Sb2OSe2 (P4/nmm), (113) facet
functional: r2SCAN+rVV10
remark: perhaps lowered by a distortion
surface energy: 0.3 J m⁻²

CsLaSe2 (R-3m), (0001) facet
functional: DFT-r2SCAN
surface energy: 0.4 J m⁻²

face-centered cubic gold, (331) facet
functional: DFT-r2SCAN
surface energy: 1.0 J m⁻²
experimental value: Au (Fm-3m): mean surface energy 1.4 J/m² (solid-vapor)

Pd5Al6 (Immm), (001) facet
functional: DFT-r2SCAN
surface energy: 1.3 J m⁻²

Y4Ga2O (I4/mmm), (001) surface
functional: DFT-r2SCAN
surface energy: 0.9 J m⁻²

Dy2CO (I41/amd), (101) surface
functional: DFT-r2SCAN
surface energy: 1.3 J m⁻²

ZrMn6Ga2Sn4 (P6/mmm), (10-10) facet
functional: DFT-r2SCAN
surface energy: 1.0 J m⁻²

LaGaGeH (P3m1), (11-20) facet
functional: r2SCAN+rVV10
surface energy: 0.7 J m⁻²

W3Al2Si4 (C2), (13-1) facet
functional: DFT-r2SCAN
surface energy: 2.2 J m⁻²

BaYCuSe3 (Cmcm), (010) surface
functional: DFT-r2SCAN
surface energy: 0.6 J m⁻²

InAsTe3 (P2_1/m), (102) facet
functional: DFT-r2SCAN
surface energy: 0.0 J m⁻²

AcMg2Cu (Cmcm), (112) facet
functional: DFT-r2SCAN
surface energy: 0.8 J m⁻²